Calculated properties

With rev-vdW-DF2, we obtain for Si$_{Rh}$ in Rh (Fm$\bar{3}$m) (1 in 27) (remark: doubtful: it includes the strain energy of another functional's geometry) a substitution energy of -1.1 eV.
Calculations on an atomically thin sheet of Ta$_{2}$WMoO$_{11}$ (R3m) (1 layer) with DFT-HSE06 yield a calculated band gap of 4.3 eV.